Calculated properties

compound, space group, functional, modulus of rigidity [GPa], E [GPa]
C6H8O2N3Cl, P21/c, r2SCAN+D4, 4, 11